Simulation summary

| compound | symmetry | functional | result |
|---|---|---|---|
| Ga2 Ni1 Pt2 Zn1 Zr3 | Amm2 | r2SCAN meta-GGA | Zr 4d partial density of states at the Fermi level per eV per Zr atom 0.52; Ni 3d partial density of states at the Fermi level per eV per Ni atom 0.34; Pt 5d partial density of states at the Fermi level per eV per Pt atom 0.15; Zn 3d partial density of states at the Fermi level per eV per Zn atom 0.008; Ga 4s partial density of states at the Fermi level per eV per Ga atom 0.022; Ga 4p partial density of states at the Fermi level per eV per Ga atom 0.30 |
| La1 Rh5 Sn2 | Immm | r2SCAN meta-GGA | La 5d partial density of states at the Fermi level per eV per La atom 0.31; La 4f partial density of states at the Fermi level per eV per La atom 0.074; Rh 4d partial density of states at the Fermi level per eV per Rh atom 0.80; Sn 5s partial density of states at the Fermi level per eV per Sn atom 0.057; Sn 5p partial density of states at the Fermi level per eV per Sn atom 0.25 |
| B2 Ru5 Sc2 W1 | P4/mbm | r2SCAN meta-GGA | Sc 3d partial density of states at the Fermi level per eV per Sc atom 0.38; W 5d partial density of states at the Fermi level per eV per W atom 0.37; Ru 4d partial density of states at the Fermi level per eV per Ru atom 0.71; B 2p partial density of states at the Fermi level per eV per B atom 0.24 |
| P1 Sc1 Ti2 | Cmcm | r2SCAN meta-GGA | Sc 3d partial density of states at the Fermi level per eV per Sc atom 0.38; Ti 3d partial density of states at the Fermi level per eV per Ti atom 0.93; P 3p partial density of states at the Fermi level per eV per P atom 0.041 |
| Al3 Ti4 W1 | P4/mmm | r2SCAN meta-GGA | Ti 3d partial density of states at the Fermi level per eV per Ti atom 1.34; W 5d partial density of states at the Fermi level per eV per W atom 0.31; Al 3p partial density of states at the Fermi level per eV per Al atom 0.13 |
| As6 Ba1 Pb8 | R-3 | r2SCAN+rVV10 | Ba 5d partial density of states at the Fermi level per eV per Ba atom 0.012; Pb 6s partial density of states at the Fermi level per eV per Pb atom 0.006; Pb 6p partial density of states at the Fermi level per eV per Pb atom 0.026; As 4s partial density of states at the Fermi level per eV per As atom 0.008; As 4p partial density of states at the Fermi level per eV per As atom 0.021 |
| Al2 La1 Zn1 | Pnma | r2SCAN meta-GGA | La 5d partial density of states at the Fermi level per eV per La atom 0.86; La 4f partial density of states at the Fermi level per eV per La atom 0.086; Zn 3d partial density of states at the Fermi level per eV per Zn atom 0.017; Al 3p partial density of states at the Fermi level per eV per Al atom 0.39 |
| Rh4Zn5Ge | C2/m | r2SCAN meta-GGA | Rh 4d partial density of states at the Fermi level per eV per Rh atom 0.36; Zn 3d partial density of states at the Fermi level per eV per Zn atom 0.011; Ge 4s partial density of states at the Fermi level per eV per Ge atom 0.051; Ge 4p partial density of states at the Fermi level per eV per Ge atom 0.28 |
| Sr5Si4 | C2/m | r2SCAN meta-GGA | Sr 4d partial density of states at the Fermi level per eV per Sr atom 0.37; Si 3p partial density of states at the Fermi level per eV per Si atom 0.15 |
| SnAs3 | Pmm2 | r2SCAN meta-GGA | Sn 5s partial density of states at the Fermi level per eV per Sn atom 0.14; Sn 5p partial density of states at the Fermi level per eV per Sn atom 0.27; As 4s partial density of states at the Fermi level per eV per As atom 0.039; As 4p partial density of states at the Fermi level per eV per As atom 0.25 |
| Ga5 Rh1 Sc3 | Amm2 | r2SCAN meta-GGA | Sc 3d partial density of states at the Fermi level per eV per Sc atom 0.56; Rh 4d partial density of states at the Fermi level per eV per Rh atom 0.39; Ga 4s partial density of states at the Fermi level per eV per Ga atom 0.018; Ga 4p partial density of states at the Fermi level per eV per Ga atom 0.18 |
| Co1 Sb1 Te1 | Pmn21 | r2SCAN meta-GGA | Co 3d partial density of states at the Fermi level per eV per Co atom 0.40; Sb 5s partial density of states at the Fermi level per eV per Sb atom 0.036; Sb 5p partial density of states at the Fermi level per eV per Sb atom 0.082; Te 5s partial density of states at the Fermi level per eV per Te atom 0.026; Te 5p partial density of states at the Fermi level per eV per Te atom 0.11 |
| AlB2-type HoB2 | - | r2SCAN meta-GGA | Ho 5d partial density of states at the Fermi level per eV per Ho atom 0.53; B 2p partial density of states at the Fermi level per eV per B atom 0.14 |
| Au4 Mn1 | I4/mmm | r2SCAN meta-GGA | Mn 3d partial density of states at the Fermi level per eV per Mn atom 0.34; Au 5d partial density of states at the Fermi level per eV per Au atom 0.079 |
| Ni1 Rh1 Zn3 | Cmcm | r2SCAN meta-GGA | Ni 3d partial density of states at the Fermi level per eV per Ni atom 0.43; Rh 4d partial density of states at the Fermi level per eV per Rh atom 0.42; Zn 3d partial density of states at the Fermi level per eV per Zn atom 0.008 |
| Ti11Ni4Zn9 | Cmmm | r2SCAN meta-GGA | Ti 3d partial density of states at the Fermi level per eV per Ti atom 0.91; Ni 3d partial density of states at the Fermi level per eV per Ni atom 0.35; Zn 3d partial density of states at the Fermi level per eV per Zn atom 0.016 |